Computed values

formula; case; functional; remark; d_avg of the bonds involved in the stretching mode [angstrom]; interatomic force constant along the bond axis, from the Cartesian Hessian [eV/Å²]; H···Cl hydrogen-bond length [angstrom]
low-cristobalite SiO₂(101) (single-silanol coverage: 4.9 nm⁻²); "band of the O-H stretch of weakly hydrogen-bonded OH bonded to Si (the lower in wavenumber of 2 such; one mode per cell) at the reacting site after the step Mg-O-H* + HfCl4 → Mg-O-HfCl3* + HCl (earlier: MgCp2 binds at O-H and loses Cp as CpH, then H2O replaces the grafted group's Cp with OH, releasing CpH), in-plane cell area of 1.6 nm²"; r2SCAN+rVV10; the product may have lower forms; 0.968; 46.3; 2.33